N substituting for O at the 180° domain wall on (100) in tetragonal PbTiO3, SrTiO3-clamped a and b axes, net charge -1 on the defect, crystal coordinates (0.5, 0, 0.5) in the non-polar parent cell, defect density on the wall 1 per 65 Å²
functional: r2SCAN+rVV10
shortest bond of N (at its best place at the wall): 1.94 Å
Bader charge of N (at its best place at the wall): -1.50 e
shortest bond of N (in its preferred domain): 1.94 Å
Bader charge of N (in its preferred domain): -1.50 e

Ta in place of Hf paired with N in place of O at the 180° domain wall on (010) in polar orthorhombic (Pca21) HfO2, with the tetragonal pattern reversed and the polar layers in register, which is locally Pbca, charge 0, defect at (0, 0, 0) and (0.25, -0.25, -0.25) of the non-polar parent's cell, 3-fold O site, one defect per 53 Å² of wall
functional: r2SCAN+rVV10
shortest bond of N (in its preferred domain): 1.91 Å
Bader charge of N (in its preferred domain): -1.61 e

N on the O sublattice at the 180° domain boundary on (100) in polar orthorhombic HfO2 (Pca2_1, No. 29), tetragonal mode in phase across the wall, in-register polar layers, -1 charge state, defect position (0.25, 0.75, 0.25) in nonpolar parent cell units, O site of coordination number 3, one defect every 51 Å² of wall
functional: r2SCAN+rVV10
shortest bond of N (at its best place at the wall): 2.02 Å
Bader charge of N (at its best place at the wall): -1.74 e
shortest bond of N (in its preferred domain): 2.00 Å
Bader charge of N (in its preferred domain): -1.70 e

N in place of O at the 180° domain wall on (010) in polar orthorhombic (Pca21) Hf0.5Zr0.5O2, with the tetragonal pattern kept and the polar layers in register, cations ordered in planes that alternate along c, at +1% biaxial strain across the polar axis, charge -1, defect at (0.25, 0.75, 0.25) of the non-polar parent's cell, 3-fold O site, one defect per 53 Å² of wall
functional: r2SCAN+rVV10
shortest bond of N (at its best place at the wall): 2.06 Å
Bader charge of N (at its best place at the wall): -1.74 e
shortest bond of N (in its preferred domain): 2.00 Å
Bader charge of N (in its preferred domain): -1.66 e